Computed values

Sr2Pt3Ag4 in Fmmm
functional: LDA
remark: doubtful: it includes the strain energy of another functional's geometry
formation energy: -0.43 eV atom⁻¹